According to r2SCAN, Cs₃RbIr₂Cl₂Br₁₀ in Pmm2, No. 25 has a D(E) averaged from about 0.4 eV below to about 0.4 eV above EF of 0.535 states/eV per atom and a maximum local spin moment of 0.633 μB.
At the TM level, ZnIr₂Ge in Fm3̄m, No. 225 (remark: doubtful) shows an average Fermi velocity of 3.583 10⁵ m/s.
According to r2SCAN+D3(BJ)-ATM, Cu2InGaO4 in P-6m2 has an average volume per atom of 12.2 Å^3/atom.
At the vdW-DF-cx level, Mo₂B in I4/mcm, No. 140 (in the unit cell of Mn₂B) shows a D(E) averaged from about 0.2 eV below to about 0.2 eV above EF of 0.473 states/eV per atom.
According to LDA+SOC, Co₂Pt₇ in P3̄1m, No. 162 has a D(E) averaged from about 0.2 eV below to about 0.2 eV above EF of 1.246 states/eV per atom, a maximum local spin moment of 1.886 μB and a largest magnitude of the atomic orbital moment μL of 0.102 μB.
According to r2SCAN+SOC, CaAgBi in P63/mmc has a calculated band gap of 0.00 eV.
According to PBEsol, La2AlLuO6 in Pm has a ρ_calc of 5.883 g cm⁻³, an average distance from each atom to its closest neighbor of 2.019 Å, a unit-cell edge length a of 5.847 Å, a b of 3.843 Å, a unit cell dimension c of 7.726 Å and a lattice angle β of the conventional cell of 110.6 degrees.
At the r2SCAN level, Ba₂C₂Br in C2/c, No. 15 shows a calculated band gap of 0.00 eV.